| Crystal | Space group | Case | Method | Remark | Computed lowest direct band-gap energy E_dir [eV] | experiment |
|---|---|---|---|---|---|---|
| GeSi3 | Cm | +1% uniaxial strain along [001] | vdW-DF-cx | - | 0.373 | - |
| layered α-lithium aluminium oxide | - | - | GW (G₀W₀@PBE) | - | 9.354 | - |
| Ba2BiSbO6 | Fm-3m | - | HSE06@PBE | - | 4.002 | - |
| wurtzite GaN | P63mc | +5.4% shear strain between [0001] and [11-20] | GGA-PBE | - | 1.560 | unstrained GaN (wurtzite, P63mc): band gap 3.42 eV |
| Mo2WO9 | P-3m1 | pressure: 5 GPa | HSE06 | - | 1.327 | - |
| 4H-carborundum | P6_3mc | biaxially strained by +1% in the (11-20) plane | GW (G₀W₀@PBE) | - | 4.183 | unstrained SiC (3C, F-43m): smallest direct gap 6.0 eV (298 K) |
| Ge2SbGaSe5 | P3m1 | - | rev-vdW-DF2 | doubtful: the gap is so narrow that the bands may be crossed or inverted | 0.392 | - |
| ordered Sn0.0625Ge0.1875Si0.75 | R3m | biaxially strained by -0.75% in the (0001) plane | r²SCAN | doubtful: the gap is so narrow that the bands may be crossed or inverted | 0.740 | - |